Formula  Symmetry  Theory  Result
strontium calcium sulfide SrCaS2  P6_3/mmc  r²SCAN+rVV10  electron mass (in the ab plane) 0.57 m_e; electron mass (along c) 0.45 m_e
La2GeNbN5  Cmc2_1  r²SCAN  electron mass (along a) 0.31 m_e; electron mass (along c) 0.72 m_e; electron mass (along b) 1.1 m_e